Pb₂ZrTiO₆ in R3m, Nb_Pb defect, on the 3a site with 9 O neighbours at a mean 2.77 Å by r2SCAN with HSE06 band edges (remark: a lower state may be missing; less sure for a partly filled d or f shell; a charge may not be stable; the host's gap is unsure) => donor level (0/1+) above Ev 3.22 eV, donor level (0/1+) below Ec 0.65 eV
reaction Ru(EtCp)2* → Ru(cyclo[C(CHCH3)CHCHCHCH])(EtCp)* + H* on Al-terminated RuAl(100) precovered with 1.9 CH3CH(CH2)CH3 per nm², 1.61 nm² cell by optB88-vdW//rev-vdW-DF2 (remark: the same calculation in rev-vdW-DF2 missed its lab check on clean surfaces' barriers; any barrier to entering the layer is left out) => saddle-point energy with respect to the gaseous reactant -0.07 eV
YF3(010), ligand transfer F* + AlCl(CH3)2 → Cl* + AlF(CH3)2, which hands Cl to a top Y atom (originally bonded to 8 F), 1.66 nm² cell by ωB97M-V//r2SCAN+rVV10 (remark: not checked against measurements) => binding energy of the reactant on the surface before reaction (negative if bound) -1.56 eV, overall reaction energy, separated reactants to separated products -0.13 eV, energy change from the separated reactants to the products as adsorbed, desorption not included -2.06 eV, reaction energy of the product desorption step 1.93 eV
CH₃O adsorbed on CH₂CHCH₂-precovered Mo(321) with 2.7 CH₂CHCH₂ per nm², 1.11 nm² cell by rev-vdW-DF2 (remark: this method missed its lab check on clean surfaces; the layer rearranges into a higher form than its reference, and a lower one may exist) => formation energy w.r.t. CH₄(g) + H₂O(g) + H₂(g) -0.58 eV, E_ads − E_ads(clean surface), positive if weaker 0.24 eV
yttrium-doped zinc blende ZnO, 4.17% of cation sites, with vacancy compensation on 2.08% of cation sites, stress-free, one quasi-random Zn45Y2O48 cell by HSE06 on r2SCAN+rVV10 geometries (remark: not checked against measurements) => E − Ewz 28.9 meV per formula unit
MgO, (Li_Mg + N_O) complex, charge 0, spin 1, about C2v symmetry, nucleus: O with 6 Mg at 2.09 to 2.14 Å, 2.92 Å from the atom with the most spin, mean of 2 alike by HSE06 => isotropic ¹⁷O HFCC -4.19 MHz, ¹⁷O anisotropic HFCC A_aniso (A∥ = A_iso + 2A_aniso) -4.49 MHz, CQ(¹⁷O) -1.02 MHz, quadrupolar asymmetry parameter ηQ 0.54, Voronoi atomic spin population ρ 0.048 electrons, Ns↑ − Ns↓ in the atom's PAW sphere 0.001 electrons
fluorite CaF₂, Coᵢ defect by HSE06 (remark: a lower state may be missing; this method missed its lab check on levels) => spectral width of the emission at room temperature (h⁺ capture, initial q = +1) 0.82 eV
bridged organosilica glass (SiCOH) with 25% CH₂ and 75% O bridges (simulated as Si₃₂C₁₆O₄₈H₃₂), reaction Si-O + CH3OH → Si-OCH3 + H-O of one molecule with one Si-O bond, at one 1.64 Å bond picked for a low product, with the attacked Si bonded to 3 O and 1 C, and the leaving O to 2 Si at an angle of 135° to the bond by r2SCAN on r2SCAN+rVV10 geometries (remark: barely checked against measurements; the glass is a bond-switching model; probably about 0.2 eV too low, to judge by coupled cluster on molecules) => transition-state energy relative to the gas-phase molecule and pristine glass 1.47 eV, ΔE‡ relative to the molecule's lowest minimum beside the bond 1.63 eV
SnSSe-over-SnS₂ heterostructure (Se-Sn-S upward) with a top-layer displacement of 5/6 along the long cell diagonal relative to AbC CaB stacking, sites lettered from the bottom, anions in capitals, strained to a common lattice, AbC AbC is at 1/3 by r2SCAN+rVV10 (remark: not checked against measurements) => total energy relative to the AbC AbC-stacked bilayer 49.71 meV per unit cell, van der Waals gap (distance between facing atomic planes) 3.554 Å, potential step ΔV (upper minus lower vacuum) -301.8 mV
interstitial carbon at the (112)/[11̄0] symmetric tilt boundary in WSi₂ (C11b structure), one solute atom per 0.82 nm² by PBEsol (remark: not checked against measurements) => Rice-Wang strengthening energy per solute atom (positive = strengthening, negative = embrittling), solute in its most stable site on either fracture surface -1.33 eV
Zn at the coincidence boundary between Ru (0001) and WC-prototype TaN (0001) terminated by Ta, substituting on the most compressed Ru site, one solute atom per 1.01 nm², matched at 16:13 surface cells, rotated by 13.9°, TaN strained by 2.2% and 2.2% by r2SCAN (remark: not checked against measurements; an idealized interface, with no sites tried inside the TaN) => E_seg relative to a substitutional site in bulk Ru (negative if bound) -0.14 eV
S in place of one Co atom 1.9 Å below the Co/Si-terminated CoSi2(110) surface by BEEF-vdW on rescaled rev-vdW-DF2 geometries (remark: the same calculation in rev-vdW-DF2 missed its lab check on pure metals; metastable, as the impurity lies over 1 eV lower away from the site) => substitutional formation energy (S from H₂S(g) − H₂(g), Co to ferromagnetic solid Co) 2.11 eV, ΔE_seg (this site minus the equivalent site at 3.8 Å depth) -0.09 eV
reaction of Si(CH₃)₂(NH₂)(NHSiH₃) with H₂O₂ in water to give Si(CH₃)₂(NH₂)(OOH) and SiH₃(NH₂), undissociated molecules at 1 mol/L in pure water, no explicit solvent by DLPNO-CCSD(T)/CBS//B3LYP-D4 plus ωB97M-V/SMD solvation (remark: checked against only a few measurements) => Gibbs free energy of reaction at 25 °C -29.4 kJ/mol
elementary step CH₃N(CH₃)CH₂CHN(CH₃)CH₃* → CH₃N(CH₃)CHCH₂* + N(CH₃)₂* over (Ni,Si)-terminated NiSi(010) indexed with b < a < c by harmonic transition-state theory on optB88-vdW//rev-vdW-DF2 (remark: the same calculation in rev-vdW-DF2 missed its lab check on barriers) => log10 of the rate constant of the forward reaction in s⁻¹ at 200 °C 1.8, log10 of the rate constant of the forward reaction in s⁻¹ at 300 °C 4.0, log10 of the rate constant of the forward reaction in s⁻¹ at 400 °C 5.6, log10 of the reverse rate constant in s⁻¹ at 300 °C, per site at unit coverages -4.9
saddle-point geometry for S migrating into the stepped Ir(211) surface, 1.4 S atoms/nm², between its most stable site on the surface and that up to 2.15 Å deep by rev-vdW-DF2 (remark: the saddle leads to a state with a displaced host atom) => S height above the topmost atoms of the clean surface -1.37 Å, distance between S and the closest Ir atom 2.21 Å, Bader charge of the sulfur atom -0.14 e
an extra Ti atom in amorphous AlN, charge +1, Fermi level at mid-gap, mean over cells' lowest sites by r2SCAN (remark: not checked against measurements; a learned potential made the glass; an electronic state is unsure) => solution energy relative to bulk Ti 0.26 eV, dissolution energy with respect to a free Ti atom -4.38 eV
the transition state of the gas-phase protolysis SiH(N(CH3)2)3 + HBr → SiHBr(N(CH3)2)2 + HN(CH3)2, singlet path, step 2 of 2 by ωB97X-D3(BJ) => absolute value of the imaginary frequency 50 cm-1, sum of Hirshfeld charges on the atoms of the first reactant 0.21 e
gallium zinc oxide (amorphous, 5 Ga per 1 Zn), Ga atom (bonded to 3 O and 1 H; to 4 O without the defect; 1.65 Å from the defect) at an O vacancy holding one H (charge +1; as H on metal; the missing O was bonded to 3 Ga and 1 Zn; nearest metals Ga at 1.7 Å, Ga at 2.1 Å, Ga at 2.3 Å, Zn at 2.8 Å and Ga at 3.5 Å) by HSE06 on r2SCAN geometries (remark: such values missed their lab check; a learned potential made the glass; the sign means little, as η is near 1) => ⁷¹Ga NMR quadrupolar coupling parameter C_Q 38.6 MHz
Ge(100)-(2×1):H, one H per surface dimer atom, reaction Ge-H* + ZrCl4 → Ge-ZrCl3* + HCl (ligand exchange on a hydrogen-ended surface), 1.28 nm² cell by transition-state theory on rev-vdW-DF2//r2SCAN+rVV10 (remark: not checked against measurements; the products lie above the transition state) => log10(rate/s⁻¹) per free site from the gas at 1 Torr, 100 °C -10.2, log10(rate/s⁻¹) per free site from the gas at 1 Torr, 200 °C -7.7, log10(rate/s⁻¹) per free site from the gas at 1 Torr, 300 °C -6.0, log10(rate/s⁻¹) per free site from the gas at 1 Torr, 400 °C -4.8, log10(k/s⁻¹) from the adsorbed state at 100 °C -4.4, log10(k/s⁻¹) from the adsorbed state at 200 °C -0.7
an extra Cl atom in amorphous Ta50Si20N30, mean over cells by r2SCAN (remark: not checked against measurements; a site's energy may be too low, if the glass itself settled; a most stable site has a host atom moved to another place, and a lower one may have been missed; a lower path may have been missed; the glass itself settled at a site, which makes this unsure; the chain of hops may not join up in DFT; a learned potential made the glass) => zero-point vibrational energy correction to the activation energy of diffusion -0.01 eV
amorphous In-Ga-Zn oxide (In:Ga:Zn = 1:4:1), O atom (bonded to 3 Ga at 1.85 to 1.96 Å), defect-free, quenched sample 4 by LAK on r2SCAN geometries (remark: such values missed their lab check; a learned potential made the glass) => ¹⁷O C_Q 4.99 MHz
indium gallium oxide (amorphous, 2 In per 1 Ga), metal with a share of the trapped electrons at interstitial H (charge -1; with two electrons trapped on metals) by r2SCAN ΔSCF (remark: not checked against measurements; a learned potential made the glass; most sites may ionize in a larger cell; some sites aren't minima in HSE06; most sites include a lasting rearrangement of the glass; most sites are probably less stable than at charge +1) => 1-standard-deviation spread of the Ga 2p XPS chemical shift over the 10 sites at which that atom is gallium 0.21 eV
gaseous imidazole by G0W0@ωB97X-D3(BJ)//ωB97X-D3(BJ) (remark: not checked against measurements) => negative of the energy of occupied level 9 relative to vacuum, counted from the highest, degenerate levels grouped 20.3 eV, negative of the energy of occupied level 10 relative to vacuum, counted from the highest, degenerate levels grouped 23.9 eV, negative of the energy of occupied level 11 relative to vacuum, counted from the highest, degenerate levels grouped 27.2 eV, negative of the energy of occupied level 12 relative to vacuum, counted from the highest, degenerate levels grouped 31.1 eV
monoclinic HfO2 in P21/c, Lu on Hf's site next to Nb on Hf's site, charge +1, spin 1/2, about C1 symmetry, nucleus: Hf with 7 O at 2.06 to 2.18 Å, 2.16 Å from the atom with the most spin by HSE06 (remark: the isotropic part lacks core polarization) => ¹⁷⁷Hf isotropic hyperfine parameter a_iso -16.8 MHz, axial part (A∥ − A_iso)/2 of the ¹⁷⁷Hf hyperfine tensor -0.72 MHz
aqueous-phase deprotonation reaction [Hf(C₂H₅NO₂)(OH)₂(H₂O)₃]²⁺ → [Hf(C₂H₄NO₂)(OH)₂(H₂O)₃]⁺ + H⁺, ligand, in any protonation state: glycinate by r2SCAN-D4/SMD//B3LYP-D4 with 12 explicit outer waters (remark: the same calculation in ωB97M-V/SMD missed its lab check; the method's mean absolute error on like measurements is 2.6 log units) => acid dissociation constant (pKa) at 25 °C 3.3
B–O bond scission by F⁻(aq) in the B(OH)₂–OSi(OH)₃ cluster model of borosilicate glass, 6 further explicit waters, etchant at 1 mol/L, associative path by PBE0-D3(BJ)/SMD//B3LYP-D4 (remark: this method missed its lab check) => reactant-complex free energy at 25 °C, referenced to the free reactants -3.5 kJ/mol, Gibbs free energy change at 25 °C from the separated reactants to transition state 1 (B-F bond-forming step) 26.3 kJ/mol, Gibbs free energy of the intermediate (adduct) relative to the separated reactants at 25 °C -7.9 kJ/mol, relative free energy of TS2 at 25 °C (B-O cleavage, separated reactants taken as zero) 46.5 kJ/mol, ΔG(separated reactants → product complex) at 25 °C -1.2 kJ/mol
CdTe, Re_Cd defect by r2SCAN+rVV10 => Re–Te nearest-neighbour bond length for charge +1 2.61 Å, Δr(Re) from the lattice site, q = +1 0.05 Å, Re–Te nearest-neighbour bond length for charge 0 2.59 Å, Δr(Re) from the lattice site, q = 0 0.09 Å
the aqueous equilibrium [Rh(H2O)6]³⁺ + SO4²⁻ ⇌ [Rh(SO4)(H2O)5]⁺ + H2O, ligand, in any protonation state: sulfate by r2SCAN-D4/SMD//B3LYP-D4 with 12 explicit outer waters (remark: the same calculation in ωB97M-V/SMD missed its lab check; the method's mean absolute error on like measurements is 2.9 log units) => log10 K_assoc at T = 25 °C 7.9
aqueous cleavage of the Si-O bond of Si(CH₂CH₂CF₃)(OH)₂-OSiH₃ (a cluster model of a low-k film or a silane's monolayer) by water (helped by H₃PO₄), 3 further explicit waters, etchant at 1 mol/L, associative path by ωB97M-V/SMD//B3LYP-D4 (remark: this method missed its lab check) => gas-phase electronic contribution to the activation free energy at 25 °C -38.1 kJ/mol, ΔΔG‡_solv (continuum model, 25 °C) 58.6 kJ/mol, ZPE correction to the activation free energy at 25 °C 8.7 kJ/mol, thermal enthalpy contribution to the Gibbs free energy of activation at 25 °C -8.4 kJ/mol, −TΔ‡S (25 °C) 78.3 kJ/mol
monoclinic WO₃ with 0.9 S-for-O substitutions per nm² on its originally clean (001) facet, reaction O(surface) + 1/2 S2(g) → S(surface) + 1/2 O2(g), 1.08 nm² cell by rev-vdW-DF2//r2SCAN+rVV10 (remark: not checked against measurements) => mean ΔE_rxn from zero up to this coverage 1.74 eV
NbSi₂ in P6₂22, Mo diffusing by the vacancy mechanism, on Nb's site, paired with a vacancy of Nb by optB86b-vdW on r2SCAN geometries (remark: the same calculation in r2SCAN missed its lab check; an upper bound) => diffusion activation energy at constant vacancy concentration 4.80 eV
bixbyite-structure In₂O₃(111) surface hydroxylated with 3.4 bridge-bonded OH per nm², reaction O-H* + SnBr4 → O-SnBr3* + HBr (first ligand exchange), 1.78 nm² cell by RPBE//r2SCAN+rVV10 (remark: not checked against measurements) => pre-reaction adsorption energy, negative when bound 0.06 eV, reaction energy ΔE, separated reactants → separated products 1.15 eV, reaction energy from separated reactants to separated products, best site found 0.58 eV, E_rxn with the gaseous product still adsorbed, relative to the separated reactants 1.04 eV, E_des (product) 0.10 eV